crystal; space group; system; method; calculated band gap [eV]; experiment
ScInN₂; R-3m, No. 166; -; revPBE; 1.94; -
Ni₂CuSn; F-43m, No. 216; P = 8 GPa; SCAN; 0.00; -
zinc-blende CuCl; F-43m; -1% uniaxial strain along [001]; GW (G0W0@PBE); 1.68; unstrained CuCl (F-43m): band gap = 3.3 eV
K₄Cl₃Br; Pmmm, No. 47; -1.2% isotropic strain within the (010) plane; HSE06@PBE; 6.03; -
L12 Ni3Mn; Pm-3m; +1% biaxial strain in the (111) plane; PBE; 0.00; unstrained Ni3Mn (ordered fcc, Pm-3m): band gap = 0 eV (metallic, no gap)
InGa₃Al₂N₆; Cm, No. 8; -; HSE06@PBE; 3.00; -
Al₃NSb₂; P3m1, No. 156; -; HSE06; 0.00; -
cubic Laves phase Au₂Pb; -; -1% isotropic strain within the (001) plane; r²SCAN; 0.00; unstrained Au2Pb (Fd-3m): band gap = 0 eV (a metal, no gap)
Fe7O8; R-3m; -1.5% uniaxial strain along [0001]; r²SCAN; 0.00; -
In₃Ga₃P₂As₄; Cm, No. 8; -; HSE06; 0.78; -
Pb₂ZrTiO₆; Fm-3m, No. 225; -; r2SCAN0; 4.89; -
Ge₄WZrO₈; P2/m, No. 10; -; PBE; 0.00; -
BaSr₂P₂O₈; R-3m, No. 166; -; HSE06@PBE; 7.06; -
Sr2OsGeO6; Fm-3m; -; LDA; 0.00; -
Pd₃Bi₂AlBr₂; I-4m2, No. 119; -; vdW-DF-cx; 0.00; -
rock-salt AgBr; -; P = 4 GPa; rSCAN; 1.17; AgBr (rock-salt, Fm-3m) at ambient pressure: band gap = 2.7 eV
MgZnSe₂; P3m1, No. 156; +2.4% isotropic strain within the (0001) plane; PBEsol; 1.20; -
Li4GeCO6; C2; at 12 GPa; HSE06@PBE; 6.52; -
Zr₃GeO₈; I-42m, No. 121; -; HSE06@PBE; 6.02; -
Nb₃P; I-42m, No. 121; -; PBE; 0.00; Nb3P (Ti3P type (tP32), P42/n): band gap = 0 eV (a metal, no gap)
NbW₂MoS₈; P3m1, No. 156; +0.8% isotropic strain within the (0001) plane; GFN1-xTB (tight binding); 0.00; -
Pb₅Sn₂S₅Se₂; R3m, No. 160; +3% isotropic strain within the (10-10) plane; LDA; 0.00; -
ThPdSn; F-43m, No. 216; -; SCAN; 0.54; -
Fe₆AlBiN₂; Fm-3m, No. 225; -; PBE; 0.00; -